{"formula": "RhSi(011) surface process RhCl(PF3)2* + SiCl3* → Rh(PF3)2* + SiCl4* (terminating layer Si, MnP-type crystal, axis order b < a < c)", "xc": "harmonic transition-state theory on optB88-vdW//rev-vdW-DF2", "remark": "the same calculation in rev-vdW-DF2 missed its lab check on barriers; further bonds break past the saddle", "log10 k_fwd (s⁻¹ per site, unit coverages) at 200 °C": 1.1, "log10 k_fwd (s⁻¹ per site, unit coverages) at 300 °C": 3.1, "log10 k_fwd (s⁻¹ per site, unit coverages) at 400 °C": 4.6, "base-10 logarithm of the per-site reverse rate constant in s⁻¹ at 300 °C and unit coverages": 9.9}
{"formula": "W (110), bare", "case": "reaction HfI4 → HfI4* (between the inhibitors) at a full inhibitor layer of (dimethylamino)trimethylsilane (bound by SiMe3(NMe2) → SiC5H14N* + ½ H2; 2.0 per nm²), 1.48 nm² of surface per supercell", "xc": "optB88-vdW//r2SCAN+rVV10", "remark": "not checked against measurements; the inhibitors move aside, over an unknown barrier; the top may be a constrained point on the way into the layer", "saddle-point energy relative to the isolated reactants [eV]": -0.49, "barrier height measured from the adsorbed state [eV]": 0.14}
{"formula": "perovskite SrTiO3 with 3 Y for Sr and 3 Al for Ti in 8 formula units", "case": "one quasi-random cell, stress-free, space group P1, pseudocubic axes a ≤ b ≤ c", "xc": "r2SCAN+rVV10", "remark": "this method missed its lab check; the cell is polar, so this may be a frozen ferroelectric's response; omits the quantum motion that keeps real SrTiO3 non-polar", "ω_soft (E ∥ a) [1/cm]": 91, "polar soft-mode frequency ω_SM along b [1/cm]": 62, "frequency of the c-polarised soft phonon [1/cm]": 207, "soft-mode fraction of the ionic dielectric constant along a": 0.36, "soft-mode fraction of the ionic dielectric tensor component ε_ion,bb": 0.16, "soft-mode fraction of the ionic dielectric tensor component ε_ion,cc": 0.13}
{"formula": "SiOCH model surface of methylated a-SiO2 (2.8 Si-CH3/nm², 1.4 OH/nm²)", "case": "reaction OH* + APTES → C9H22NO3Si* + H2O (APTES = (3-aminopropyl)triethoxysilane), 1.45 nm² of surface per supercell", "xc": "r2SCAN+rVV10", "remark": "not checked against measurements; one patch of a glass that a learned potential made; the slab may have a lower form", "reaction energy from the separated reactants to the adsorbed products [eV]": -0.53, "energy of the separated products relative to the separated reactants [eV]": -0.10, "ΔE_des (gaseous product) [eV]": 0.43}
{"formula": "Lu-doped monoclinic ZrO2 (P21/c) with Lu on 12.5% of cation sites and charge-compensating vacancies on 3.12% of O sites", "case": "stress-free, Zr28Lu4O62 SQS supercell, one configuration", "xc": "LDA", "remark": "not checked against measurements", "one third of the trace of the optical dielectric tensor": 5.13}
{"formula": "gas-phase reaction SiH2I2 → SiHI + HI", "xc": "CCSD(T)//PBE0-D3(BJ)", "remark": "the same calculation in ωB97M-V missed its lab check on main-group barriers; the saddle lies below the separated products", "activation enthalpy of an individual reaction step at 298 K [kJ/mol]": 243.6}
{"formula": "bare (0001)-oriented ruthenium surface", "case": "F atom (bonded to Hf, and to Ru of the surface; one of 3 alike) of intact adsorbed HfF4, adsorbed at an areal density of 0.99/nm²", "xc": "PBEsol ΔSCF on r2SCAN+rVV10 geometries", "remark": "not checked against measurements", "F 1s binding energy shift relative to F bonded to Hf in gas-phase HfF4 (work function of the adsorbate-free surface added) [eV]": -3.39}
{"formula": "amorphous Si3N4 with 4.3 NH2 and 4.3 NH per nm²", "case": "reaction N-H* + Ta(NMe2)5 → N-Ta(NMe2)4* + HNMe2 (Ta(NMe2)5 = pentakis(dimethylamido)tantalum), 1.16 nm² cell, gas at 10 Pa", "xc": "transition-state theory on optB88-vdW//r2SCAN+rVV10", "remark": "r2SCAN+rVV10 missed its lab check on sticking probabilities; its edge-sharing tetrahedra may be unusually reactive; one patch of a glass that a learned potential made; the slab has a lower form", "log10(net TOF / s⁻¹) at 150 °C, without competing reactions": 3.6, "log10(net TOF / s⁻¹) at 250 °C, without competing reactions": 2.4, "log10(net TOF / s⁻¹) at 350 °C, without competing reactions": 1.5, "log10(net TOF / s⁻¹) at 450 °C, without competing reactions": 0.8}
{"formula": "AlCl3 on hydroxylated m-ZrO2(-111) (2.3 terminal OH, 2.3 bridging OH, 2.3 H2O per nm²)", "case": "molecular adsorption, coverage 0.75 nm⁻²", "xc": "HSE06-D3//r2SCAN+rVV10", "remark": "not checked against measurements; distant slab atoms move, so it may depend on the cell's size; a bond of the surface opens", "E_ads (vs. ½ Al2Cl6) [eV]": -3.02}
{"formula": "O vacancy near the HfO2/SiO2/Si0.75Ge0.25(001) interface (Si0.75Ge0.25 strained to Si)", "case": "2.2 Å into the amorphous SiO2 from interface 1, the upper (001) face of Si0.75Ge0.25 against SiO2, at a site bonded to 2 Si", "xc": "r2SCAN", "remark": "one site in one model; one charge is only metastable; not converged with the cell's size; the same calculation in HSE06 missed its lab check", "(+2/+1) charge transition level above the VBM of Si0.75Ge0.25 [eV]": -1.44, "(+1/0) charge transition level above the VBM of Si0.75Ge0.25 [eV]": -1.32}
{"formula": "dissociation of adsorbed CH3CH2CH into CH3CH2C* and H* on Al-terminated Al3Ti(110)", "xc": "RPBE//rev-vdW-DF2", "remark": "not checked against measurements", "reaction energy E_rxn, non-interacting separate adsorbates [eV]": 0.34}
{"formula": "Er-doped polar orthorhombic Hf0.5Zr0.5O2 (Pca2₁) with Er on 6.25% of cation sites and charge-compensating vacancies on 1.56% of O sites", "case": "biaxially strained (-2%) (001) film, one Hf15Zr15Er2O63 special quasi-random supercell, monodomain state, direction 1 the long axis and direction 3 the polar axis, with P measured from fluorite", "xc": "PBEsol", "remark": "not checked against measurements", "substrate-clamped piezoelectric constant d33,f in the out-of-plane direction [pm/V]": -1.97}
{"formula": "two-layer PtS2 with antiparallel alignment and atomic planes ordered AbC AcB from bottom to top", "case": "stacking notation starts at the bottom, capitals mark anions", "xc": "LDA", "remark": "not checked against measurements", "interlayer distance between facing atomic planes [Å]": 2.634, "potential step (top vacuum minus bottom vacuum) [mV]": 140.1, "interlayer shear mode of rigid layers [1/cm]": 22.7, "out-of-plane rigid-layer mode frequency [1/cm]": 33.7, "average electrostatic potential at the top-layer atoms relative to the bottom-layer atoms [mV]": 130.6}
{"formula": "InGaZnO4 in the amorphous phase", "case": "Zn atom (neighbours O at 1.89, 1.95 and 1.99 Å; H at 1.75 Å; nearest metal Ga at 2.97 Å; 1.75 Å from the defect) at an O vacancy holding one H (charge +1; as H on metal; the missing O was bonded to 1 In and 2 Zn; nearest metals Zn at 2.0 Å, In at 2.1 Å, Zn at 2.3 Å, Ga at 2.8 Å and Ga at 3.0 Å)", "xc": "HSE06 ΔSCF on r2SCAN geometries", "remark": "not checked against measurements; a learned potential made the glass; without the cell's charged background, about 0.2 eV higher per unit of positive charge", "Zn 2p XPS binding energy shift vs. the mean over Zn atoms in the defect-free film [eV]": 0.23}
{"formula": "gaseous MnCp2", "xc": "PBE0-D3(BJ)", "remark": "a ground state's spin is unsure", "magnitude of the dipole moment [D]": 0.30, "HOMO eigenvalue [eV]": -5.21, "computed ε_LUMO − ε_HOMO [eV]": 4.19, "E_ZPE [kJ/mol]": 437.1, "S°_298 [J/(mol K)]": 447, "harmonic IR peak position of the most intense band [1/cm]": 784}
{"formula": "free-standing cubic (P-43m) HfO2(111) slab with 5 cation layers", "case": "at -4.5% biaxial strain, bare, held to its symmetry", "xc": "r2SCAN+rVV10", "remark": "not checked against measurements; keeps its phase only while its symmetry is held; the k-mesh can miss a band edge", "bulk-based EA of the positively polarized surface [eV]": 3.02, "bulk-referenced electron affinity (negative polarization face) [eV]": 2.65}
{"formula": "hydrogenated amorphous silicon carbonitride (SiCN:H) with 39% H (modelled as Si36N22C28H54)", "case": "reaction Si-C + H2 → Si-H + H-C of one molecule with one Si-C bond, at one 1.85 Å bond picked as typical, with the attacked Si bonded to 1 H, 1 N and 2 C, and the leaving C to 1 H and 3 Si at angles of 106°, 110° and 116° to the bond", "xc": "r2SCAN on r2SCAN+rVV10 geometries", "remark": "barely checked against measurements; the glass is a bond-switching model; other bonds change too; probably about 0.2 eV too low, to judge by coupled cluster on molecules", "relative TS energy ΔE_TS (w.r.t. the gas-phase reactant and guest-free glass) [eV]": 3.22, "E_TS − E(lowest state of the molecule beside the bond) [eV]": 3.22}
{"formula": "gas-phase dissociative electron attachment e⁻ + Hf(MeCp)2 → Hf(MeCp) + MeCp⁻", "xc": "B2GP-PLYP-D3(BJ)//ωB97X-D3(BJ)", "remark": "not checked against measurements; a ground state's spin is unsure; spin-contaminated", "thermochemical reaction threshold ΔE(0 K) [eV]": 3.08}
{"formula": "H-transfer step from adsorbed NHNH to the Pt(111) surface, NHNH* → NHN* + H*", "xc": "harmonic transition-state theory on RPBE//rev-vdW-DF2", "log10 of the rate constant of the forward reaction in s⁻¹ at 200 °C": 7.8, "log10 of the rate constant of the forward reaction in s⁻¹ at 300 °C": 8.8, "log10 of the rate constant of the forward reaction in s⁻¹ at 400 °C": 9.5, "base-10 logarithm of the per-site reverse rate constant in s⁻¹ at 300 °C and unit coverages": 4.2, "log10 of the reactive uptake coefficient per gas-surface collision at T = 300 °C": -3.7}
{"formula": "the gas-phase dissociation GaMe(iPr) → GaMe + iPr", "xc": "ωB97M-V//ωB97X-D3(BJ)", "remark": "not checked against measurements", "energy required to break the bond at T = 0 K [eV]": 0.96}
{"formula": "hydrolysis of the Si–N bond in the silicon nitride cluster model Si(OH)3-NH2 by water in aqueous solution", "case": "4 additional explicit water molecules, pure water, associative pathway, not the lowest one found", "xc": "ωB97M-V/SMD//B3LYP-D4", "remark": "this method missed its lab check; ωB97M-V's Si-N barriers are far below those from measured etch rates", "overall free-energy barrier ΔG‡ (25 °C, largest climb from the reactants or any earlier minimum) [kJ/mol]": 63.2}
{"formula": "second intermediate in the aqueous cleavage of the Al-O bond of Al(OH)2(H2O)-OSi(OH)3 (a cluster model of a silicate of Al) by HF", "case": "3 further explicit waters, etchant at 1 mol/L, a path on which the metal first binds the new group; at this point: with the bond whole and a new group other than water on the metal", "xc": "B3LYP-D4/C-PCM", "d(Al–O) for the bond to the leaving group [Å]": 1.969, "interatomic distance between Al and F in the new bond [Å]": 1.718, "bond angle between the newly attached and departing groups [degrees]": 91}
{"formula": "H-atom loss on electron ionization of gaseous SbHBr (products: SbBr⁺ + H + 2 e⁻)", "xc": "ωB97M-V//ωB97X-D3(BJ)", "remark": "not checked against measurements", "thermochemical reaction threshold ΔE(0 K) [eV]": 10.73}
{"formula": "Cl-atom loss on electron ionization of gaseous YCl3(NH3) (products: YCl2(NH3)⁺ + Cl + 2 e⁻)", "xc": "PBE0-D3(BJ)//ωB97X-D3(BJ)", "remark": "not checked against measurements", "thermochemical reaction threshold ΔE(0 K) [eV]": 11.19}
{"formula": "amorphous In-Ga-Zn oxide (In:Ga:Zn = 1:1:2)", "case": "Ga atom (bonded to 4 O; 3.40 Å from the defect) at an O vacancy (charge +2; the missing O was bonded to 1 In and 3 Zn; nearest metals In at 2.1 Å, Zn at 2.3 Å, Zn at 2.5 Å, Zn at 2.8 Å and Ga at 3.4 Å)", "xc": "HSE06 on r2SCAN geometries", "remark": "such values missed their lab check; a learned potential made the glass", "⁷¹Ga quadrupole coupling C_Q (eQV_zz/h) [MHz]": -9.6}
{"formula": "dissociation of gaseous Cr(CO)3 into Cr(CO)2 and CO", "xc": "PBE0-D3(BJ)//ωB97X-D3(BJ)", "remark": "not checked against measurements; a ground state's spin is unsure", "energy required to break the bond at T = 0 K [eV]": 1.28}
{"formula": "YAG (Y3Al5O12)", "sg": "Ia-3d", "case": "W on Y's site", "xc": "DD-RSH-CAM", "free-to-bound emission linewidth at 300 K (electron capture in charge state +2) [eV]": 0.80}
{"formula": "cubic BN", "sg": "F-43m, no. 216", "case": "substitutional Sb on the B site at the (111) intrinsic stacking fault, defect charge of 0", "xc": "PBEsol on r2SCAN geometries", "remark": "not checked against measurements", "segregation energy at the site closest to the fault plane (negative = bound) [eV]": -0.693}
{"formula": "aqueous-phase reaction between HF and GeH(OH)2(SiH3) forming GeHF(OH)2 and SiH4", "case": "undissociated species, c = 1 mol/L, pure H2O as implicit solvent only", "xc": "DLPNO-CCSD(T)/CBS//B3LYP-D4 plus ωB97M-V/SMD solvation", "remark": "checked against only a few measurements; the continuum hydrates HF too weakly", "ΔG_rxn at 25 °C [kJ/mol]": -62.6}
{"formula": "scission of chemisorbed Ru(CO)4 into adsorbed Ru(CO)3 and adsorbed CO on CsCl-type RuSi(110) with Ru/Si termination", "xc": "harmonic transition-state theory on rev-vdW-DF2", "remark": "this method missed its lab check on barriers; an earlier saddle may be higher; it probably has a faster way to split; no saddle was found on the path", "log10 of the rate constant of the forward reaction in s⁻¹ at 200 °C": 9.9, "log10 of the rate constant of the forward reaction in s⁻¹ at 300 °C": 10.6, "log10 of the rate constant of the forward reaction in s⁻¹ at 400 °C": 11.0, "base-10 logarithm of the per-site reverse rate constant in s⁻¹ at 300 °C and unit coverages": 6.9, "log10 of the reactive uptake coefficient per gas-surface collision at T = 300 °C": 0.0}
{"formula": "hexagonal Li5Ni3N3", "sg": "P-62m, no. 189", "case": "DFT-r2SCAN optimised crystal structure", "xc": "PBEsol", "average Fermi velocity [×10⁵ m/s]": 5.84}
{"formula": "gaseous Ga(NMe2)", "case": "name: (dimethylamido)gallium", "xc": "CCSD(T)//ωB97X-D3(BJ)", "remark": "not checked against measurements", "IE_ad [eV]": 7.52}